Computed values

W5Mo3 (P-4m2) | GGA-PBEsol | bulk resistivity at room temperature: 16 μΩ-cm
B3N2As (P3m1), at 8 GPa | GGA-PBEsol | bulk resistivity at room temperature: 16 μΩ-cm
Y2Sc2Sn2N (I4/mmm) | GGA-PBEsol | bulk resistivity at room temperature: 73 μΩ-cm
LaYCu2 (Amm2), at the lattice parameters of LaYPd2 | r²SCAN | bulk resistivity at room temperature: 66 μΩ-cm
MgRhZn (Pm) | GGA-PBEsol | bulk resistivity at room temperature: 9 μΩ-cm
MgYAl4 (P-3m1) | r²SCAN | bulk resistivity at room temperature: 25 μΩ-cm
ScHfSnN (P63mc) | GGA-PBEsol | bulk resistivity at room temperature: 18 μΩ-cm
Ta3C2Si (P63/mmc) | r²SCAN | bulk resistivity at room temperature: 52 μΩ-cm
Ti3Zn2Si (P4/mmm), on the lattice of Ti3Zn2Ga | GGA-PBEsol | bulk resistivity at room temperature: 33 μΩ-cm
TaCo (Cmcm) | GGA-PBEsol | bulk resistivity at room temperature: 30 μΩ-cm
CaZnAl (C2/m) | GGA-PBEsol | bulk resistivity at room temperature: 24 μΩ-cm
SrCuSi (P-6m2), on the lattice of SrGaSi | GGA-PBEsol | bulk resistivity at room temperature: 23 μΩ-cm
YScPd2 (Fm-3m) | GGA-PBEsol | bulk resistivity at room temperature: 14 μΩ-cm
CaN2 (I4/mmm) | GGA-PBEsol | bulk resistivity at room temperature: 15 μΩ-cm
WRu5 (P-62m) | GGA-PBEsol | bulk resistivity at room temperature: 15 μΩ-cm
BaPd2Au4 (I4/mmm) | r²SCAN | bulk resistivity at room temperature: 21 μΩ-cm
Ba3Ca (Fm-3m), at the lattice parameters of Ba3Sr | GGA-PBEsol | bulk resistivity at room temperature: 103 μΩ-cm
MgYCu2Si2 (P-3m1) | GGA-PBEsol | bulk resistivity at room temperature: 21 μΩ-cm
Ba2Au (R-3m), at the lattice parameters of Ba2Pt | GGA-PBEsol | bulk resistivity at room temperature: 54 μΩ-cm
ZrRh2Zn (Fm-3m) | r²SCAN | bulk resistivity at room temperature: 15 μΩ-cm
Cu3Ni (Pmm2), at the lattice parameters of Cu3Al | r²SCAN | bulk resistivity at room temperature: 5 μΩ-cm [experimental value: unstrained Cu0.75Ni0.25 (alloy, Fm-3m): resistivity 30.6 μΩ cm (polycrystal, 293 K, annealed, nominal composition)]
Ag3GeS4 (I-42m) | r²SCAN | bulk resistivity at room temperature: 181 μΩ-cm
Mo2VN3 (Amm2) | r²SCAN | bulk resistivity at room temperature: 22 μΩ-cm
MgLaPd2 (R-3m) | GGA-PBEsol | bulk resistivity at room temperature: 19 μΩ-cm
Nb2IrPd (P4/mmm) | r²SCAN (remark: doubtful) | bulk resistivity at room temperature: 20 μΩ-cm
YCuInAl4 (P4/mmm) | r²SCAN | bulk resistivity at room temperature: 17 μΩ-cm
LaRu2RhB2 (Cmmm) | GGA-PBEsol | bulk resistivity at room temperature: 29 μΩ-cm
Mg7Sn (Fm-3m) | r²SCAN | bulk resistivity at room temperature: 9 μΩ-cm
Pt5Pd (P4/mmm) | r²SCAN | bulk resistivity at room temperature: 12 μΩ-cm
BaAg2PtAu (I4mm), on the lattice of BaMg2PtAu | GGA-PBEsol | bulk resistivity at room temperature: 15 μΩ-cm
Ta2RuAl (Immm) | r²SCAN | bulk resistivity at room temperature: 25 μΩ-cm
ZrTa2W (P4/mmm) | r²SCAN | bulk resistivity at room temperature: 39 μΩ-cm